Computed values

crystal  symmetry  case  method  remark  result
WMo₂VS₈  Imm2, #44  under biaxial strain of -1.2% in the (010) plane  GFN1-xTB (tight binding)  doubtful: it relaxed to a cell whose proportions differ from the given one's by over 8%  average DOS within approximately ±0.4 eV of the Fermi level 0.386 states/eV per atom; energy difference ΔE with respect to the unstrained lattice 2.470 meV atom⁻¹; average in-plane stress (σxx + σyy)/2 (tensile > 0) -2.107 GPa
WMoN₂  Imm2, #44  -  PW91  -  average DOS within approximately ±0.4 eV of the Fermi level 0.556 states/eV per atom